Compound & System & Method & Distance between the fluorine solute and its closest silicon neighbor [Å] & Bader charge on the F solute atom [e] & V$_{Vor}$(F solute) [Å3] \\
\hline
interstitial F at the Σ3 (112)[1-10] symmetric tilt grain boundary in fluorite CoSi2 & solute at its minimum-energy site, area per solute 1.04 nm² & r²SCAN & 1.88 & -0.96 & 12.1 \\